- TbOs2Si2 (space group I4/mmm): r2SCAN electrons per atom (filled shells, Tb 5d) 2.1, band centre from the Fermi level (filled shells, Tb 5d) -2.91 eV, electrons per atom (filled shells, Os 5d) 7.3, band centre from the Fermi level (filled shells, Os 5d) -2.69 eV, electrons per atom (filled shells, Si 3p) 2.8, band centre from the Fermi level (filled shells, Si 3p) -3.99 eV
- C12H12AgN3O3S (space group P-1): r2SCAN+rVV10 electrons per atom (filled shells, N 2p) 3.0, band centre from the valence band top (filled shells, N 2p) -5.32 eV, electrons per atom (filled shells, H 1s) 0.7, band centre from the valence band top (filled shells, H 1s) -6.13 eV, electrons per atom (filled shells, S 3p) 3.9, band centre from the valence band top (filled shells, S 3p) -3.14 eV
- RbNaNpCl6 (space group P-31c): r2SCAN+U electrons per atom (filled shells, Rb 4p) 6.0, band centre from the valence band top (filled shells, Rb 4p) -8.70 eV, electrons per atom (filled shells, Np 6d) 2.1, electrons per atom (filled shells, Np 5f) 3.8, band centre from the valence band top (filled shells, Np 5f) -0.71 eV, electrons per atom (filled shells, Cl 3p) 5.4
- VMoSe2S2 (space group P-6m2): r2SCAN+rVV10 electrons per atom (filled shells, S 3p) 4.4, band centre from the Fermi level (filled shells, S 3p) -3.48 eV
- Cu5Te2Se2 (space group C2/m): r2SCAN electrons per atom (filled shells, Se 4p) 4.8, band centre from the Fermi level (filled shells, Se 4p) -3.69 eV
- Y2Ir4Ga3Al (space group P-4m2): r2SCAN electrons per atom (filled shells, Y 4d) 1.8, band centre from the Fermi level (filled shells, Y 4d) -2.92 eV, electrons per atom (filled shells, Ir 5d) 8.1, band centre from the Fermi level (filled shells, Ir 5d) -2.73 eV, electrons per atom (filled shells, Ga 4s) 1.1, band centre from the Fermi level (filled shells, Ga 4s) -7.41 eV
- Rb2PuSnTe4 (space group P2/m): r2SCAN+rVV10 electrons per atom (filled shells, Rb 4p) 6.0, band centre from the Fermi level (filled shells, Rb 4p) -11.55 eV, electrons per atom (filled shells, Pu 6d) 2.2, electrons per atom (filled shells, Pu 5f) 5.3, band centre from the Fermi level (filled shells, Pu 5f) -1.09 eV, electrons per atom (filled shells, Sn 5s) 1.8
- TaMoPt2 (space group P4/mmm): r2SCAN electrons per atom (filled shells, Ta 5d) 3.9, band centre from the Fermi level (filled shells, Ta 5d) -3.18 eV, electrons per atom (filled shells, Mo 4d) 5.3, band centre from the Fermi level (filled shells, Mo 4d) -2.68 eV, electrons per atom (filled shells, Pt 5d) 8.8, band centre from the Fermi level (filled shells, Pt 5d) -4.48 eV
- MoCoB (space group Pnma): r2SCAN electrons per atom (filled shells, Mo 4d) 5.1, band centre from the Fermi level (filled shells, Mo 4d) -3.45 eV, electrons per atom (filled shells, Co 3d) 7.8, band centre from the Fermi level (filled shells, Co 3d) -2.35 eV, electrons per atom (filled shells, B 2p) 2.6, band centre from the Fermi level (filled shells, B 2p) -4.28 eV
- YPt3B (space group P4mm): r2SCAN electrons per atom (filled shells, Y 4d) 1.9, band centre from the Fermi level (filled shells, Y 4d) -3.68 eV, electrons per atom (filled shells, Pt 5d) 8.9, band centre from the Fermi level (filled shells, Pt 5d) -3.85 eV, electrons per atom (filled shells, B 2p) 2.6, band centre from the Fermi level (filled shells, B 2p) -4.79 eV
- Pd6GaBi (space group P4/mmm): r2SCAN electrons per atom (filled shells, Pd 4d) 9.3, band centre from the Fermi level (filled shells, Pd 4d) -2.66 eV, electrons per atom (filled shells, Ga 4s) 1.3, band centre from the Fermi level (filled shells, Ga 4s) -6.35 eV, electrons per atom (filled shells, Ga 4p) 1.9, band centre from the Fermi level (filled shells, Ga 4p) -3.86 eV
- AuTe2S (space group P-1): r2SCAN+rVV10 electrons per atom (filled shells, S 3p) 4.5, band centre from the Fermi level (filled shells, S 3p) -3.02 eV